[HSE06 hybrid DFT] monoclinic ordered CuAlSe0.5S1.5 (C2): calculated least direct gap = 2.86 eV, calculated band gap with spin-orbit coupling = 2.86 eV
[HSE06 hybrid DFT] orthorhombic Cu2GeTe2Se (Cmc21): calculated least direct gap = 0.55 eV, calculated band gap with spin-orbit coupling = 0.27 eV